DFT results

* Mn8Ga3Ge (Amm2): HSE magnetic moment 2.62 μB/atom